Simulation summary

At the r2SCAN+rVV10 level, tetragonal BaMgPt in #129 shows a heat of formation of -0.72 eV atom⁻¹.

According to r²SCAN, triclinic Cu<sub>2</sub>SiSe<sub>3</sub> in #2 has a heat of formation of -0.27 eV atom⁻¹.

According to GGA-PBE, cubic Y<sub>2</sub>RuPd in #225 has a heat of formation of -0.61 eV atom⁻¹.

At the r²SCAN level, tetragonal PtCdSi in #129 shows a heat of formation of -0.47 eV atom⁻¹.

At the HSE06+D3 level, defect chalcopyrite ZnGa2Se4 in I-4 shows a heat of formation of -0.77 eV atom⁻¹.

At the r²SCAN level, ScPS in Cmcm shows a heat of formation of -1.47 eV atom⁻¹.

According to r²SCAN, tetragonal Rh<sub>3</sub>Zn<sub>2</sub>Ge in #129 has a heat of formation of -0.56 eV atom⁻¹.

At the r²SCAN level, orthorhombic BaBiO<sub>2</sub>I in #63 shows a heat of formation of -2.02 eV atom⁻¹.

According to r2SCAN+rVV10, rucklidgeite (PbBi2Te4) in R-3m has a heat of formation of -0.33 eV atom⁻¹. In the lab, it shows a formation enthalpy of -168.5 kJ/mol (298 K).

At the GGA-PBEsol level, trigonal Ni<sub>31</sub>Ge<sub>6</sub>Si<sub>6</sub> in #150 shows a heat of formation of -0.44 eV atom⁻¹.

According to r2SCAN+rVV10, monoclinic LiTlCl<sub>4</sub> in #14 has a heat of formation of -1.32 eV atom⁻¹.

At the HSE06+D3 level, beta-gallium(III) selenide in #9 shows a heat of formation of -0.70 eV atom⁻¹. In the lab, Ga2Se3 (phase not stated) shows a formation enthalpy of -406 kJ/mol (298 K, emf cell).